According to rVV10, PdSSe in P21/c, no. 14 has a shortest distance from S to its first shell of neighbours of 2.139 Å and a longest distance from S to its first shell of neighbours of 2.417 Å.
At the DFT-r2SCAN level, Cd6TeS3Se2 in Cm shows a shortest distance from S to its first shell of neighbours of 2.552 Å and a longest distance from S to its first shell of neighbours of 2.588 Å.
At the PBE+D3(BJ) level, S3Se5Ta4 in Pm, no. 6 shows a shortest distance from S to its first shell of neighbours of 2.452 Å and a longest distance from S to its first shell of neighbours of 2.480 Å.